First-principles data

formula; symmetry; system; functional; net spin moment [μ_B/atom]
Fe5Ni6Sn; #12; -; DFT-HSE06; 1.7
Cs2RbCrF6; Fm-3m; -; DFT-PBEsol; 0.3
CoAl6; #166; AFM stacking of FM (11-20) layers; DFT-PBEsol; 0.0
Mo3VS8; #187; -1.5% biaxial strain parallel to (0001); vdW-DF2; 0.1